LaPdBi in F-43m by DFT (PBEsol) -> E_form -0.99 eV/atom
orthorhombic intermetallic LaCuAl in Imm2 by rVV10 (remark: doubtful: it includes the strain energy of another functional's geometry) -> E_form -0.36 eV/atom
trigonal WMoC (tungsten molybdenum carbide) in P-3m1 by MS1 -> E_form 0.08 eV/atom
rhombohedral LISe (LiInSe2) in R-3m by TM -> E_form -0.87 eV/atom
orthorhombic HfWNb2C4 (hafnium tungsten niobium carbide) in Pmmm by hybrid DFT (HSE06) -> E_form -0.57 eV/atom
orthorhombic intermetallic CaLaRuCu in Amm2 by MACE-MPA-0 (machine-learned potential) -> E_form -0.13 eV/atom
orthorhombic Ti3Ir2ZnGaAl2 in Amm2 by DFT (r2SCAN) -> E_form -0.68 eV/atom
rhombohedral Hf2GaC (hafnium gallium carbide) in R-3m by MS-B86bl (remark: doubtful: it includes the strain energy of another functional's geometry) -> E_form -0.80 eV/atom
hexagonal W3TiC4 (tungsten titanium carbide) in P-6m2 by mBEEF (remark: doubtful: it includes the strain energy of another functional's geometry) -> E_form -0.13 eV/atom
Sn4SSeTe2 in R-3m by DFT (PBEsol) -> E_form -0.37 eV/atom
hexagonal LiSnP (lithium tin phosphide) in P6_3mc by optPBE-vdW -> E_form -0.15 eV/atom
hexagonal W3Ta2C5 (tungsten tantalum carbide) in P-6m2 by hybrid DFT (HSE06) -> E_form -0.23 eV/atom
trigonal WMo2AlN4 (tungsten molybdenum aluminum nitride) in P3m1 by AM05 (remark: doubtful: it includes the strain energy of another functional's geometry) -> E_form -0.41 eV/atom
trigonal potassium tellurate(IV) (K2TeO3) in P321 by DFT (r2SCAN) -> E_form -1.63 eV/atom
orthorhombic intermetallic TaNbPt in Fmmm by hybrid DFT (HSE06) (remark: doubtful: it includes the strain energy of another functional's geometry) -> E_form -0.53 eV/atom
CuAgSn in R-3m by PBEsol+D3(BJ) (remark: doubtful: it includes the strain energy of another functional's geometry) -> E_form 0.09 eV/atom
orthorhombic intermetallic Au3Cu5 in Cmmm by hybrid DFT (HSE06) -> E_form -0.07 eV/atom
orthorhombic ordered Hg0.75Zn0.25Se0.25Te0.75 in Pmm2 by DFT (LDA) (remark: doubtful: it includes the strain energy of another functional's geometry) -> E_form -0.21 eV/atom
tetragonal intermetallic CoRh3Sn8 in P422 by MACE-MPA-0 (machine-learned potential) -> E_form -0.33 eV/atom
tetragonal Cs2RuBr2Cl4 in I4/mmm by DFT (PBEsol) -> E_form -1.28 eV/atom
cubic intermetallic Mo6RuAl in Pm-3 by hybrid DFT (HSE06) -> E_form -0.04 eV/atom
Fe9Ge in C2/m by DFT (r2SCAN) -> E_form -0.05 eV/atom
tetragonal intermetallic HfTiNbPd in P4mm by hybrid DFT (HSE06) (remark: doubtful: it includes the strain energy of another functional's geometry) -> E_form -0.35 eV/atom
La2Se2HF in P-6m2 by RPA@r²SCAN -> E_form -2.43 eV/atom
orthorhombic Ba2CdBiAs (barium cadmium bismuth arsenide) in Cmc2_1 by DFT (PBEsol) -> E_form -0.88 eV/atom
Cu2CdGeS4 in I-42m by PET-MAD-S 1.6 (machine-learned potential) -> E_form -0.55 eV/atom
monoclinic CdGa2Se2Te2 in C2 by optB88-vdW -> E_form -0.48 eV/atom
tetragonal intermetallic ZrLiAg in P4/nmm by DFT (r2SCAN) -> E_form 0.01 eV/atom
tetragonal intermetallic PdCuAl2 in P4/mmm by hybrid DFT (HSE06) -> E_form -0.66 eV/atom
cubic intermetallic ScRhCuAl in F-43m by DFT (LDA) -> E_form -0.70 eV/atom
monoclinic GaAl4BAs6 in Cm by r²SCAN+D3(BJ) (remark: doubtful: it includes the strain energy of another functional's geometry) -> E_form -0.39 eV/atom
Sc2CuSn in P4/mmm by optPBE-vdW -> E_form -0.42 eV/atom